Calculations on the La-Cu-Al-Ga compound LaCuAlGa₂ (Fmm2) with DFT-r2SCAN yield a density of states within about 0.4 eV of the Fermi energy of 0.310 states/eV per atom, an ω_max(Γ) of the simulation cell of 313.7 cm-1 and an excess enthalpy over a mechanical mixture of I4mm LaCuGa₃ and I4mm LaCuAl₃ of 26.14 meV per atom.
Calculations on tantalum tungsten vanadium sulfide (TaWV₂S₈) (Pmm2) (+0.8% (010) biaxial strain) with rVV10 yield a density of states within about 0.4 eV of the Fermi energy of 0.469 states/eV per atom, a near-E_F spin polarization of -11.48 %, a highest spin moment of any atom of 1.077 μ_B, an energy relative to the unstrained structure of 1.677 meV per atom and an average in-plane normal stress (+ tensile, − compressive) of 1.779 GPa.
With vdW-DF3-opt1, we obtain for the Y-Zr-Co-Al compound YZrCo₃Al (R3m) a density of states within about 0.4 eV of the Fermi energy of 0.990 states/eV per atom and an excess enthalpy over a mechanical mixture of R3̄m Zr₂Co₃Al and R3̄m Y₂Co₃Al of 28.92 meV per atom.
With DFT-PBEsol, we obtain for the Nb-Ni-Rh-Al compound Nb₂Ni₃RhAl₆ (I4mm) a density of states within about 0.4 eV of the Fermi energy of 0.482 states/eV per atom, a polycrystalline shear modulus in the Voigt-Reuss-Hill approximation of 72.19 GPa, a modulus of elasticity (Hill average) of 189.8 GPa, an ω_max(Γ) of the simulation cell of 362.0 cm-1, an excess enthalpy over a mechanical mixture of P4/mmm NbNi₂Al₃ and P4/mmm NbRh₂Al₃ of 16.86 meV per atom and an isotropic Poisson ratio (VRH) of 0.314.
With r2SCAN+SOC, we obtain for tantalum titanium vanadium nitride (Ta₄TiVN₆) (P6̄) a density of states within about 0.4 eV of the Fermi energy of 0.167 states/eV per atom.
Calculations on zirconium phosphide (Zr₃P₄) (I4̄3d) with DFT-PBEsol yield a density of states within about 0.4 eV of the Fermi energy of 0.241 states/eV per atom, a polycrystalline shear modulus in the Voigt-Reuss-Hill approximation of 83.98 GPa, a modulus of elasticity (Hill average) of 211.0 GPa, an elastic stiffness c11 of 258.8 GPa, an elastic stiffness c12 of 86.77 GPa and an elastic stiffness c44 of 82.64 GPa.
Calculations on the Ca-Mg-Ag-La compound Ca₃MgAg₅La₃ (Imm2) with DFT-r2SCAN yield a density of states within about 0.4 eV of the Fermi energy of 0.722 states/eV per atom, a polycrystalline shear modulus in the Voigt-Reuss-Hill approximation of 18.50 GPa, a modulus of elasticity (Hill average) of 48.90 GPa, an ω_max(Γ) of the simulation cell of 212.5 cm-1, an excess enthalpy over a mechanical mixture of Fm3̄m CaMg₂La and Fm3̄m CaAg₂La of 12.92 meV per atom and an isotropic Poisson ratio (VRH) of 0.322.
With BEEF-vdW, we obtain for the Ca-Bi compound CaBi (P6₃/mmc) a density of states within about 0.4 eV of the Fermi energy of 0.388 states/eV per atom.
Calculations on GeSi₁₁C₂ (R3m) with optB88-vdW yield a density of states within about 0.4 eV of the Fermi energy of 0.089 states/eV per atom.
Calculations on manganese nitride (Mn₂N) (Pnnm) with DFT-r2SCAN yield a density of states within about 0.4 eV of the Fermi energy of 0.470 states/eV per atom, a near-E_F spin polarization of 5.50 % and a highest spin moment of any atom of 2.519 μ_B. As measured, Mn2N (orthorhombic, Pbcn) has an ordered moment of 1.6 μB (for Mn, 120 K).
Calculations on the V-Cr-W compound VCr₃W₂ (Amm2) with LAK yield a density of states within about 0.4 eV of the Fermi energy of 0.470 states/eV per atom.
With AM05, we obtain for GaAlAu₄Mg₂Ca₂ (C222) a density of states within about 0.4 eV of the Fermi energy of 0.451 states/eV per atom.
With optB86b-vdW, we obtain for ZrS (Cmcm) a density of states within about 0.4 eV of the Fermi energy of 0.399 states/eV per atom.
Calculations on the Cd-Y-Al-In compound Cd₃Y₆Al₂In (Immm) with DFT-r2SCAN yield a density of states within about 0.4 eV of the Fermi energy of 0.596 states/eV per atom.
With DFT (LDA), we obtain for titanium aluminum bismuth antimonide (Ti₈Al₂BiSb) (P1̄) a density of states within about 0.4 eV of the Fermi energy of 0.946 states/eV per atom.
With DFT-PBEsol, we obtain for L10 PdMn (P4/mmm) ([001] axis strained uniaxially by +2%) a density of states within about 0.4 eV of the Fermi energy of 0.591 states/eV per atom, an ω_max(Γ) of the simulation cell of 217.4 cm-1, a highest spin moment of any atom of 3.696 μ_B, an energy relative to the unstrained structure of 2.340 meV per atom and a uniaxial stress (+ tensile, − compressive) of 2.604 GPa. In the lab, unstrained PdMn (CuAuI type, P4/mmm) shows an ordered moment of 4.4 μB (for Mn, 298 K, neutron diffraction).
Calculations on the Rh-Sn compound RhSn₂ (I4/mcm) with BEEF-vdW yield a density of states within about 0.4 eV of the Fermi energy of 0.437 states/eV per atom.
With DFT-PBEsol, we obtain for the Ag-Al compound AgAl (Pmma) a density of states within about 0.4 eV of the Fermi energy of 0.218 states/eV per atom, a polycrystalline shear modulus in the Voigt-Reuss-Hill approximation of 38.76 GPa, a modulus of elasticity (Hill average) of 103.5 GPa, an isotropic Poisson ratio (VRH) of 0.335, a v_L (polycrystal) of 4.740 km/s and a v_t (polycrystal) of 2.362 km/s.
With MS-B86bl, we obtain for the Fe-Mn compound FeMn₄ (I4/m) (under 8 GPa) a density of states within about 0.4 eV of the Fermi energy of 0.929 states/eV per atom and a highest spin moment of any atom of 1.955 μ_B.
With TM, we obtain for the Nb-Ta-W compound Nb₈TaW₃ (C2/m) a density of states within about 0.4 eV of the Fermi energy of 1.087 states/eV per atom and an excess enthalpy over a mechanical mixture of I4/mmm Nb₂W and I4/mmm Nb₂Ta of 4.680 meV per atom.
With DFT-r2SCAN, we obtain for Au2InSn2Sb (P-4m2) a density of states within about 0.4 eV of the Fermi energy of 0.397 states/eV per atom.
Calculations on the Zr-Ta-Pd-Zn compound ZrTa₅Pd₂Zn₄ (I4/mmm) with DFT-r2SCAN yield a density of states within about 0.4 eV of the Fermi energy of 0.765 states/eV per atom and an ω_max(Γ) of the simulation cell of 219.8 cm-1.
With DFT-PBEsol, we obtain for the Fe-Ni compound FeNi₃ (P4/mmm) (lattice fixed to that of FePt₃) a density of states within about 0.4 eV of the Fermi energy of 1.650 states/eV per atom, a near-E_F spin polarization of -15.03 %, an ω_max(Γ) of the simulation cell of 127.8 cm-1 and a highest spin moment of any atom of 3.375 μ_B. As measured, unstrained FeNi3 (Cu3Au type (L1_2), Pm-3m) has an ordered moment of 2.97 μB (for Fe, 298 K, neutron diffraction and magnetization).
Calculations on iron aluminum vanadium silicide (Fe₆Al₃VSi₂) (Cmmm) with DFT-HSE06 yield a density of states within about 0.4 eV of the Fermi energy of 0.294 states/eV per atom, a polycrystalline shear modulus in the Voigt-Reuss-Hill approximation of 163.0 GPa, a modulus of elasticity (Hill average) of 399.2 GPa, an ω_max(Γ) of the simulation cell of 438.1 cm-1, an excess enthalpy over a mechanical mixture of P4/mmm Fe₂AlSi and P4/mmm Fe₂AlV of -45.13 meV per atom and an isotropic Poisson ratio (VRH) of 0.225.